Simulation summary

* bare Si(100), with buckled dimers (p(2×2)), surface Si atom (bonded to H and 3 Si; 0.3 Å below the adsorbate-free surface's top heavy atom) beside reacted HF (split into F (on Si) and H (on Si)), coverage 0.85 per nm²: r2SCAN+rVV10 (remark: other products may be lower) r(Si-H) 1.49 angstrom, shortest Si-Si bond distance 2.36 angstrom, length of the longest silicon–silicon bond 2.40 angstrom
* clean C54-TiSi₂(001), Si atom (in Cl2HSi; bonded to H and 2 Cl, and to Si of the surface) of reacted SiHCl3 (split into Cl2HSi (on Si and Ti) and Cl (on Ti)), θ = 0.64 nm⁻²: r2SCAN+rVV10 (remark: the thin slab distorts; the surface is metastable, as it has a lower form; other products may be lower) r(Si-H) 1.48 angstrom, r(Si-Cl) 2.16 angstrom, Si–Si bond length to the surface 2.33 angstrom, height relative to the topmost heavy atom of the surface before adsorption 2.3 angstrom
* CoSi₂(111) without adsorbates, its outer trilayer consisting of one Co plane between two Si planes, surface Si atom (bonded to H, 3 Co and 3 Si; 0.1 Å below the adsorbate-free surface's top heavy atom) beside reacted SiH2(NHtBu)2 (split into C8H21N2Si (on Co and Si) and H (on Co and Si)), θ = 0.91 nm⁻²: r2SCAN+rVV10 (remark: other products may be lower) r(Si-H) 1.70 angstrom, min. Si-Co bond distance 2.19 angstrom, longest Si-Co bond distance 2.23 angstrom, shortest Si-Si bond distance 2.55 angstrom, length of the longest silicon–silicon bond 2.61 angstrom
* p(2×2)-O/Ir(111) (0.25 ML, fcc hollow), Si atom (bonded to 2 H and 2 I, and to O of the surface) of intact adsorbed SiH2I2, θ = 0.98 nm⁻²: r2SCAN+rVV10 (remark: at best metastable, as a reacted form is lower) r(Si-H) 1.48 angstrom, min. Si-I bond distance 2.59 angstrom, longest Si-I bond distance 2.67 angstrom, distance from adsorbate Si to the bonded surface O atom 1.81 angstrom, height relative to the topmost heavy atom of the surface before adsorption 2.0 angstrom
* a-SiO₂ (4.1 OH/nm²), Si atom (in a molecule with no bond to the surface; bonded to H and 3 N) of intact adsorbed SiH(NMe2)3, θ = 0.69 nm⁻²: r2SCAN+rVV10 (remark: one small patch, and a learned potential made the glass; the surface is metastable, as it has a lower form) r(Si-H) 1.48 angstrom, min. Si-N bond distance 1.69 angstrom, longest Si-N bond distance 1.75 angstrom, height relative to the topmost heavy atom of the surface before adsorption 0.3 angstrom
* Al₂O₃ (amorphous, bare surface), Si atom (in SiH3; bonded to 3 H, and to O of the surface) of reacted SiH4 (split into SiH3 (on O) and H (on Al)), θ = 0.90 nm⁻²: r2SCAN+rVV10 (remark: one small patch, and a learned potential made the glass; other products may be lower) r(Si-H) 1.48 angstrom, distance from adsorbate Si to the bonded surface O atom 1.67 angstrom, height relative to the topmost heavy atom of the surface before adsorption 1.2 angstrom
* 4H-SiC(0001), with one H on each top Si atom, surface Si atom (bonded to H and 2 C, and to O of the adsorbate; 0.3 Å above the adsorbate-free surface's top heavy atom) beside adsorbed atomic O, coverage 1.02 per nm²: r2SCAN+rVV10 (remark: at best metastable, as a reacted form is lower; a bond of the surface opens) r(Si-H) 1.48 angstrom, r(Si-C) 1.84 angstrom, d(Si–O_ads) 1.61 angstrom
* InGaZnO₄ (amorphous, bare surface), Si atom (bonded to 3 H and N; Si-N 1.78 Å) of intact adsorbed trisilylamine, θ = 0.86 nm⁻²: r2SCAN+rVV10 (remark: one small patch, and a learned potential made the glass; at best metastable, as a reacted form is lower) r(Si-H) 1.48 angstrom, height relative to the topmost heavy atom of the surface before adsorption 1.1 angstrom
* gaseous silylene (SiH2), Si atom (bonded to 2 H), molecule in vacuo: r2SCAN+rVV10 r(Si-H) 1.52 angstrom
* bare RuAl(110), Si atom (bonded to 2 H and 2 I) of intact adsorbed SiH2I2, coverage 1.00 per nm²: r2SCAN+rVV10 (remark: at best metastable, as a reacted form is lower) r(Si-H) 1.48 angstrom, r(Si-I) 2.48 angstrom, height relative to the topmost heavy atom of the surface before adsorption 3.7 angstrom